Crystal & Symmetry & Functional & net magnetic moment μ [μB/atom] \\
\hline
Sc$_4$Ti$_4$TeO$_{16}$ & P$\bar{1}$, no. 2 & r2SCAN & 0.00 \\
LiNiSn & F$\bar{4}$3m, no. 216 & r2SCAN+rVV10 & 0.00 \\
RbTaSe2 & P63/mmc & r2SCAN+rVV10 & 0.00 \\
Hf$_{12}$Hg$_3$Pb$_2$B$_6$Bi$_5$ & P$\bar{6}$m2, no. 187 & r2SCAN+rVV10 & 0.00 \\